DFT results

compound & symmetry & system & theory & D(E) averaged from about 0.2 eV below to about 0.2 eV above E$_{F}$ [states/eV per atom] \\
\hline
Hf3Si2 & P4/mbm & (100) surface, 14.0 Å film & PBEsol & 0.820 \\
tetragonal BaIr$_{2}$As$_{2}$ & I4/mmm & - & BEEF-vdW & 0.558 \\
cubic MgRuIrGe (110) surface & F-43m & 8.5 Å thick film & HSE06 & 0.314 \\
Ti4NiGaN2 & P-6m2 & (11-20) surface, 5.9 Å film & PBEsol & 0.656 \\